First-principles data

amorphous Si3N4 with 4.3 NH2 and 4.3 NH per nm², bis(cyclopentadienyl)nickel adsorbed, 1.16 nm² cell, gas at 10 Pa by transition-state theory on optB88-vdW//r2SCAN+rVV10 (remark: not checked against measurements; one patch of a glass that a learned potential made; the slab has a lower form) → log10 of the equilibrium fractional coverage by the intact molecule, ignoring reactions (250 °C) -5.4
clean (10-10) facet of Ru, MoO2Cl2 adsorbed on a full inhibitor layer of aniline (bound by aniline → C6H6N* + ½ H2; 3.3 per nm²), less one molecule per cell,, at a gas pressure of 10 Pa, in a 0.92 nm² simulation cell by transition-state theory on rev-vdW-DF2//r2SCAN+rVV10 (remark: not checked against measurements; its electronic state is in doubt; r2SCAN+rVV10's magnetism here may be an artefact; with estimated vibrations) → log10 of the equilibrium fractional coverage by the intact molecule, ignoring reactions (400 °C) 0.0
amorphous TiO2 with 4.1 OH per nm², carrying the product of O-H* + Ru(chd)(CO)3 → O-Ru(CO)3(chd·H)*, H2 adsorbed, at a gas pressure of 10 Pa, in a 1.46 nm² simulation cell by transition-state theory on HSE06-D3(BJ)//r2SCAN+rVV10 (remark: not checked against measurements; one patch of a glass that a learned potential made) → log10 of the equilibrium fractional coverage by the intact molecule, ignoring reactions (250 °C) -8.2
clean (111) facet of Rh, tricarbonyl(trimethylenemethane)ruthenium adsorbed on a full inhibitor layer of (dimethylamino)trimethylsilane (bound by SiMe3(NMe2) → SiC5H14N* + ½ H2; 2.0 per nm²), less one molecule per cell,, at a gas pressure of 10 Pa, in a 0.99 nm² simulation cell by transition-state theory on optB88-vdW//r2SCAN+rVV10 (remark: not checked against measurements; crowded by its periodic images; its electronic state is in doubt; r2SCAN+rVV10's magnetism here may be an artefact; the inhibitors move aside, over an unknown barrier; with estimated vibrations) → log10 of the equilibrium fractional coverage by the intact molecule, ignoring reactions (250 °C) 0.0
bare TiN(100), MoCl5 adsorbed on a full inhibitor layer of CF3C2H4SH (bound by CF3C2H4SH → C3H4SF3* + ½ H2; 5.6 per nm²), less one molecule per cell,, 1.78 nm² cell, gas at 10 Pa by transition-state theory on optB88-vdW//r2SCAN+rVV10 (remark: not checked against measurements; its electronic state is in doubt; with estimated vibrations) → log10 of the equilibrium fractional coverage by the intact molecule, ignoring reactions (400 °C) -9.2
clean (110) facet of Mo, MoO2Cl2 adsorbed on a full inhibitor layer of tris(dimethylamino)(methyl)silane (bound by SiMe(NMe2)3 → SiC5H15N2* + C2H6N*; 1.3 per nm²), less one molecule per cell,, at a gas pressure of 10 Pa, in a 1.54 nm² simulation cell by transition-state theory on optB88-vdW//r2SCAN+rVV10 (remark: not checked against measurements; with estimated vibrations) → log10 of the equilibrium fractional coverage by the intact molecule, ignoring reactions (400 °C) 0.0
wurtzite ZnO(0001) surface hydroxylated with 5.6 OH/nm² at bridging sites, bis(ethylcyclopentadienyl)ruthenium adsorbed on a full inhibitor layer of aniline (bound by aniline + OH* → C6H6N* + H2O; 4.9 per nm²), less one molecule per cell,, at a gas pressure of 10 Pa, in a 1.44 nm² simulation cell by transition-state theory on HSE06-D3(BJ)//r2SCAN+rVV10 (remark: not checked against measurements; the polar slab has an unscreened field; with estimated vibrations) → log10 of the equilibrium fractional coverage by the intact molecule, ignoring reactions (250 °C) -7.9
clean (111) facet of Cu, tricarbonyl(1,3-cyclohexadiene)ruthenium adsorbed on a full inhibitor layer of acetylacetone (enol) (bound by Hacac → C5H7O2* + ½ H2; 2.7 per nm²), less one molecule per cell,, at a gas pressure of 10 Pa, in a 1.48 nm² simulation cell by transition-state theory on rev-vdW-DF2//r2SCAN+rVV10 (remark: not checked against measurements; the inhibitors move aside, over an unknown barrier; with estimated vibrations) → log10 of the equilibrium fractional coverage by the intact molecule, ignoring reactions (250 °C) -5.6